First-principles data

According to SevenNet-0 (machine-learned potential), Be substituting for Co in MnCo2Al (space group Fm-3m) (1 in 16) has a substitution energy of 0.58 eV.
At the r²SCAN-L level, CaLa2SnN (space group P4/mmm, no. 123) shows a D(E) averaged from about 0.4 eV below to about 0.4 eV above EF of 0.483 states/eV per atom.
At the DFT-r2SCAN level, Ni substituting for Cu in MgPtCuIn (space group F-43m) (1 in 8) shows a lattice parameter a of 6.368 Å, a mean dopant–neighbour distance over the 8 closest atoms of 2.732 Å and a volume change per atom of -0.461 %.
According to optB88-vdW, an Al dopant on a Zn site (Al_Zn) in La2Zn2AsSbO2 (space group P4mm, no. 99) (substituted fraction x = 1/8) (remark: doubtful: it includes the strain energy of another functional's geometry) has a substitution energy of 0.31 eV.
According to rMS-RPBEl, trigonal BaSi2 (10-11) (space group P-3m1, no. 164) (11.6 Å thick) has an E_vac − EF of 2.78 eV.
At the DFT-r2SCAN level, neutral Cu in an interstitial position (Cu_i) in CsBiO2 (space group C2/c, no. 15) (32-atom supercell, referenced to the pure elements) shows an energy of formation of 1.95 eV.
According to MS-B86bl, Pb substituting for Al in Ti3AlC (space group Pm-3m) (1 in 8) has a D(E) averaged from about 0.4 eV below to about 0.4 eV above EF of 0.689 states/eV per atom.
At the DFT-HSE06 level, a neutral Rh vacancy in Sr2LaRh (space group Cm) (36-atom cell) shows a D(E) averaged from about 0.4 eV below to about 0.4 eV above EF of 0.733 states/eV per atom.
At the DFT-r2SCAN level, Ta2RuPt (space group I4/mmm, no. 139) shows a D(E) averaged from about 0.4 eV below to about 0.4 eV above EF of 0.693 states/eV per atom.
According to DFT (LDA), a two-dimensional crystal of TaMoS4 (space group Pmma, no. 51) (2-layer) has an E_vac − EF of 6.30 eV.
At the DFT-HSE06 level, a neutral vacancy on the Ir sublattice (V_Ir) (8-fold site) in MgIr2Sn2 (space group Pmmn, no. 59) (cell size N_atoms = 30) shows a D(E) averaged from about 0.4 eV below to about 0.4 eV above EF of 0.291 states/eV per atom.
According to DFT (LDA), CaP4 (010) (space group P2_1/c, no. 14) (7.7 Å thick) (remark: doubtful: it includes the strain energy of another functional's geometry) has a surface energy σ of 0.96 J m-2.
At the PBEsol0 level, a neutral native O interstitial (O_i) in spinel Co3O4 (cell size N_atoms = 28) shows a calculated largest gap near EF of 3.617 eV, a calculated ε(lowest unoccupied) − ε(highest occupied) of 3.617 eV, a net μ_spin per cell of 0.000 μB and a maximum site-projected spin moment of 2.524 μB.
According to DFT-PBEsol, TaMo8 (space group I4/mmm, no. 139) has a D(E) averaged from about 0.2 eV below to about 0.2 eV above EF of 0.555 states/eV per atom.
At the SevenNet-0 (machine-learned potential) level, TiNb3CN3 (space group R3m, no. 160) shows an elastic tensor component C44 of 115.6 GPa, a polycrystalline Poisson's ratio ν (Hill average) of 0.361, a polycrystalline P-wave velocity of 7.420 km s⁻¹, a polycrystalline shear wave velocity of 3.463 km s⁻¹ and a Debye temperature (elastic) of 524.1 K.
According to DFT-HSE06, a neutral Ni vacancy (site 2 of 3) in FePt2Ni5 (space group Cmmm) (32-atom cell) has a net μ_spin per cell of 34.09 μB and a maximum site-projected spin moment of 3.617 μB.